Calculated properties

clean Rh(111) surface, reaction Hf(NMe2)4 → C8H23HfN4* + H* (by C-H scission; Hf(NMe2)4 = tetrakis(dimethylamido)hafnium) at a full inhibitor layer of aniline (bound by aniline → C6H6N* + ½ H2; 3.0 per nm²), 0.99 nm² cell by r²SCAN+rVV10 (remark: r2SCAN+rVV10's magnetism here may be an artefact) -> net Bader charge of the reacting Rh atom at the TS -0.01 e, net Bader charge of the reacting C atom at the TS 0.62 e, net Bader charge of the reacting H atom at the TS -0.16 e